Co2CrO5 (C2/c, No. 15) by r2SCAN+U → hydrostatic pressure coefficient of the energy gap -1.3 meV/GPa, calculated derivative of the band gap with respect to ln V 0.28 eV, calculated change in the smallest direct energy gap per unit volumetric strain 0.28 eV, d(log moment)/d(log volume) 3.20, bulk modulus 211 GPa
CoRhPt (C2/m) by r²SCAN → net spin moment 1.1 μB/atom
Ta4Nb3Au2 (C2/m, No. 12) by r²SCAN → unscreened Drude plasma energy 3.41 eV, lowest principal unscreened plasma frequency 3.06 eV, first (lowest) plasmon energy 16.23 eV, −Re(ε)/Im(ε) at a wavelength of 633 nm 0.20, solar-weighted absorptance of an optically thick sample 35 %, daylight transmittance of a 10 nm film 19 %
B4TeO8 (C2/c, No. 15) by r²SCAN → B/G 1.26, longitudinal wave velocity 8.03 km/s, transverse speed of sound 4.99 km/s, mean acoustic wave velocity 5.50 km/s, Debye temperature 797 K, amorphous limit of the lattice thermal conductivity 2.4 W m⁻¹ K⁻¹